Simulation summary

| Compound | Space group | System | Functional | Remark | Result |
|---|---|---|---|---|---|
| β-Ga2O3 | C2/m | Ca on Ga's site next to a vacancy of O, on the O site with 3 Ga neighbours at a mean 1.91 Å and the Ga site with 6 O neighbours at a mean 2.00 Å, net spin 1 μB at charge +2 and 0 μB at charge +1, in a metastable form at charge +2 | HSE | from an extrapolated curve; such values missed their lab check | relaxation energy in charge state +2, from the equilibrium geometry of charge state +1 0.93 eV; S (q = +2, from the q = +1 geometry) 26 |
| low quartz (silica) | - | germanium–tin complex (Ge_Si–Sn_Si), μ_tot(q = 0) = 0 μB, μ_tot(q = -1) = 1 μB | r²SCAN | the same atoms are lower as another defect; such values missed their lab check | relaxation energy in charge state 0, from the equilibrium geometry of charge state -1 1.94 eV; relaxation energy in charge state -1, from the equilibrium geometry of charge state 0 1.42 eV |
| HfZrO₄ (HZO) | Pc, #7 | substitutional tantalum impurity at the hafnium site (Ta_Hf), μ_tot(q = -2) = 1 μB, μ_tot(q = -3) = 0 μB | DD-r2SCAN | one charge is never the lowest (negative U); a lower electronic state was found; such values missed their lab check | relaxation energy in charge state -2, from the equilibrium geometry of charge state -3 1.17 eV; S (q = -2, from the q = -3 geometry) 42; effective phonon energy ħΩ in charge state -2, along the -2/-3 configuration coordinate 23 meV; relaxation energy in charge state -3, from the equilibrium geometry of charge state -2 1.18 eV; S (q = -3, from the q = -2 geometry) 55; effective phonon energy ħΩ in charge state -3, along the -2/-3 configuration coordinate 17 meV |
| α-alumina | - | substitutional molybdenum impurity at the aluminum site (Mo_Al), μ_tot(q = 0) = 3 μB, μ_tot(q = -1) = 2 μB | r²SCAN | such values missed their lab check | relaxation energy in charge state 0, from the equilibrium geometry of charge state -1 1.25 eV; S (q = 0, from the q = -1 geometry) 17; effective phonon energy ħΩ in charge state 0, along the 0/-1 configuration coordinate 62 meV; relaxation energy in charge state -1, from the equilibrium geometry of charge state 0 1.09 eV; S (q = -1, from the q = 0 geometry) 16; effective phonon energy ħΩ in charge state -1, along the 0/-1 configuration coordinate 58 meV |
| Si (silicon) | - | silicon self-interstitial (Siᵢ), M_tot = 1 μ_B at q = +1, M_tot = 0 μ_B at q = 0, metastable state at q = 0 | HISS | one charge is never the lowest (negative U); such values missed their lab check | relaxation energy in charge state +1, from the equilibrium geometry of charge state 0 0.45 eV; relaxation energy in charge state 0, from the equilibrium geometry of charge state +1 0.23 eV |
| β-silicon carbide | - | interstitial hydrogen atom (Hᵢ), M_tot = 1 μ_B at q = 0, M_tot = 0 μ_B at q = -1, metastable state at q = 0 | DD-r2SCAN | one charge is never the lowest (negative U); such values missed their lab check | relaxation energy in charge state 0, from the equilibrium geometry of charge state -1 0.53 eV; S (q = 0, from the q = -1 geometry) 7.6; effective phonon energy ħΩ in charge state 0, along the 0/-1 configuration coordinate 65 meV; relaxation energy in charge state -1, from the equilibrium geometry of charge state 0 0.52 eV; S (q = -1, from the q = 0 geometry) 7.3; effective phonon energy ħΩ in charge state -1, along the 0/-1 configuration coordinate 66 meV |
| C | Fd-3m | Zn on C's site, net spin 1 μB at charge -1 and 0 μB at charge -2 | DD-r2SCAN | such values missed their lab check | relaxation energy in charge state -1, from the equilibrium geometry of charge state -2 0.16 eV; S (q = -1, from the q = -2 geometry) 2.6; effective phonon energy ħΩ in charge state -1, along the -1/-2 configuration coordinate 61 meV; relaxation energy in charge state -2, from the equilibrium geometry of charge state -1 0.16 eV; S (q = -2, from the q = -1 geometry) 2.5; effective phonon energy ħΩ in charge state -2, along the -1/-2 configuration coordinate 64 meV |
| diamond-cubic Ge | Fd-3m | Rh on Ge's site | HSE | an unsure finite-size correction; unreliable, as a larger cell changes the relaxation energy greatly; this method missed its lab check on levels | reorganisation energy λ for electron capture by a centre of charge 0 0.31 eV |
| rutile titanium dioxide | - | substitutional rhodium impurity at the titanium site (Rh_Ti), μ_tot(q = 0) = 1 μB, μ_tot(q = -1) = 0 μB | r²SCAN | depends on the cell's size; such values missed their lab check | relaxation energy in charge state 0, from the equilibrium geometry of charge state -1 0.55 eV; S (q = 0, from the q = -1 geometry) 8.8; effective phonon energy ħΩ in charge state 0, along the 0/-1 configuration coordinate 49 meV; relaxation energy in charge state -1, from the equilibrium geometry of charge state 0 0.56 eV; S (q = -1, from the q = 0 geometry) 8.7; effective phonon energy ħΩ in charge state -1, along the 0/-1 configuration coordinate 50 meV |
| AlN (aluminum nitride) | - | boron–vacancy complex (B_Al–Vac_N), μ_tot(q = +2) = 1 μB, μ_tot(q = +1) = 0 μB | DD-r2SCAN | such values missed their lab check | relaxation energy in charge state +2, from the equilibrium geometry of charge state +1 1.15 eV; S (q = +2, from the q = +1 geometry) 30; effective phonon energy ħΩ in charge state +2, along the +2/+1 configuration coordinate 34 meV; relaxation energy in charge state +1, from the equilibrium geometry of charge state +2 1.24 eV; S (q = +1, from the q = +2 geometry) 26; effective phonon energy ħΩ in charge state +1, along the +2/+1 configuration coordinate 43 meV |
| m-zirconia | - | substitutional nitrogen impurity at the oxygen site (N_O), O site, CN = 3 (Zr), d_avg = 2.09 Å, M = 1 μB (q = +2), 0 μB (q = +1), metastable at q = +2 | r²SCAN | one charge is never the lowest (negative U); such values missed their lab check | relaxation energy in charge state +2, from the equilibrium geometry of charge state +1 1.09 eV; S (q = +2, from the q = +1 geometry) 22; effective phonon energy ħΩ in charge state +2, along the +2/+1 configuration coordinate 43 meV; relaxation energy in charge state +1, from the equilibrium geometry of charge state +2 1.20 eV; S (q = +1, from the q = +2 geometry) 24; effective phonon energy ħΩ in charge state +1, along the +2/+1 configuration coordinate 44 meV |
| beta-silicon nitride | - | carbon–vacancy complex (C_N–Vac_N), N sites: CN = 3 to Si, d_avg = 1.73 Å, and CN = 3 to Si, d_avg = 1.74 Å, M = 0 μB (q = 0), 1 μB (q = -1) | HISS | such values missed their lab check | relaxation energy in charge state 0, from the equilibrium geometry of charge state -1 1.31 eV; relaxation energy in charge state -1, from the equilibrium geometry of charge state 0 1.73 eV |
| rutile GeO2 | P42/mnm | N on O's site, net spin 1 μB at charge +2 and 0 μB at charge +1, in a metastable form at charge +2 | HISS | one charge is never the lowest (negative U); such values missed their lab check | relaxation energy in charge state +2, from the equilibrium geometry of charge state +1 1.95 eV; S (q = +2, from the q = +1 geometry) 50; effective phonon energy ħΩ in charge state +2, along the +2/+1 configuration coordinate 35 meV; relaxation energy in charge state +1, from the equilibrium geometry of charge state +2 2.28 eV; S (q = +1, from the q = +2 geometry) 41; effective phonon energy ħΩ in charge state +1, along the +2/+1 configuration coordinate 52 meV |